First-principles data

crystal, space group, method, result
Pb5GeSe3S3, P4/mmm, DFT-PBEsol, formation energy from the elements -0.47 eV/atom
ZnMg2S3, P3m1, PBE0, theoretical smallest direct gap 4.410 eV
AgTlSiSe4, I-4, DFT-r2SCAN, crystallographic density Dx 5.877 g cm⁻³; average distance from each atom to its closest neighbor 2.403 Å; lattice constant a 5.791 Å; c-axis lattice parameter 11.06 Å; avg. NN distance at the Tl site (4 neighbors) 2.706 Å
TiBr2Cl, Amm2, HSE06+D3, volume per atom 28.4 Å3/atom